Computed values

| Compound | Symmetry | Case | Method | Remark | Midgap formation energy [eV] |
|---|---|---|---|---|---|
| BaSr4Au2O8 | I4/mmm | Sr on Ba's site, in the growth that favours it most | r2SCAN with HSE06 band edges | Its formation energy is below zero at every Fermi level, so either the crystal takes up this defect in bulk, or a competing phase that would limit it isn't listed | -0.11 |